Simulation summary

HSE06 ΔSCF on r2SCAN geometries predicts that an O atom (neighbours Ga at 1.82 Å (which has 4 O), Zn at 2.09 Å (5 O), In at 2.15 Å (4 O); 3.84 Å from the defect) at interstitial H (charge -1; as H on metal; nearest metals In at 1.9 Å, In at 2.1 Å, Ga at 3.1 Å, Zn at 3.3 Å and Zn at 3.5 Å) in low-density amorphous structure of InGaZnO4 at 5.24 grams per cubic centimetre (remark: not checked against measurements; a learned potential made the glass; usually not the lowest form at this charge; without the cell's charged background, about 0.2 eV higher per unit of positive charge) has a ΔEB(O 1s) with respect to the pristine-film O average of -0.48 eV.